NaSmUO5 (P21/c)
functional: r²SCAN
density: 6.71 g/cm³

rocksalt lead sulphide
functional: r2SCAN+rVV10
net magnetic moment: 0.0 μB/atom